Calculated properties

rhombohedral Rh2CoPtAl4 (R-3m, #166) by PBEsol+DMFT → long-time d-shell moment in the paramagnet (maximum over sites) 0.563 μ_B, largest unscreened (instantaneous) d-shell local moment 1.393 μ_B, quasiparticle mass enhancement 1.585